First-principles data

clean GaAs(110), etch step *GaCl2 + HCl(g) → *GaCl2-Cl + H (on 1 As), where Cl is shared with Ga (HCl splitting its H-Cl bond; once the site has reacted with 2 HCl), cell area 1.35 nm²; r²SCAN+rVV10; Ga–Cl distance of the newly created bond at the product geometry 2.31 Å